First-principles data

When substitutional In on the Sb site (In_Sb) in Sn4SbAs2 (I-42m, tetragonal) (1 of 5 replaced) is calculated with HSE, the substitution energy E_sub is -0.28 eV.
When CaSrSiGeN2 (Pm, monoclinic) is calculated with N12, the volume is 15.9 Å^3/atom.
When neutral Cu at an interstitial site (Cu_i) in barium lanthanum fluoride BaLaF5 (C2/c, monoclinic) (28-atom host supercell, chemical potentials taken from the elemental phases) is calculated with r²SCAN+rVV10 (remark: doubtful: it includes the strain energy of another functional's geometry), the E_form is 4.24 eV.
We ran r²SCAN on Au substituting for Cu (6-fold site) in Ni3Cu3S8 (R-3m) (1 in 6) and found that its substitution energy E_sub is 0.82 eV.
We ran rVV10 on substitutional As on the Se site (As_Se) (next to 3 Hf) in PtHf2S4Se2 (P3m1, trigonal) (doped with 25% arsenic) and found that its calculated E_LUMO − E_HOMO is 0.000 eV.
When the (100) surface of Na2AgPO4 (I-42m) (12.1 Å film) is calculated with BLYP, the calculated band gap Eg is 0.61 eV.
When substitutional La on the U site (La_U) in intermetallic UIr2 (Fd-3m, cubic) (1 of 8 replaced) is calculated with GGA-PBEsol, the substitution energy E_sub is -0.33 eV.
When the (111) surface of zirconium indium nitride Zr6In2N (Fm-3m, cubic) (5.1 Å slab) is calculated with GGA-PBEsol, the vacuum work function is 4.14 eV.
When Mg substituting for Ti in ZrTiMoCu (F-43m) (1 in 8) is calculated with r²SCAN+rVV10, the density of states within about 0.4 eV of the Fermi energy is 0.688 states/eV per atom.
When a neutral Ga-on-As antisite (Ga_As) (site 2 of 8) in indium gallium aluminum arsenide In3GaAl4As8 (Cm, monoclinic) (32-atom host supercell, chemical potentials taken from the elemental phases) is calculated with r²SCAN (remark: doubtful), the E_form is 2.48 eV.
We ran PBEsol+SOC on substitutional Zr on the vanadium site (Zr_V) in magnesium vanadium oxide MgVO2 (I41/amd, tetragonal) (1 of 8 replaced) and found that its total spin moment per cell is 0.973 Bohr magnetons, its maximum spin magnetic moment on a single atom is 2.327 Bohr magnetons and its largest magnitude of the atomic orbital moment μL is 0.034 Bohr magnetons.
When a neutral Se vacancy (V_Se) (site 2 of 3) in Sc5TeSe5 (P-1, triclinic) (33-atom host supercell, chemical potentials taken from the elemental phases) is calculated with AM05 (remark: doubtful: it includes the strain energy of another functional's geometry), the E_form is 4.13 eV.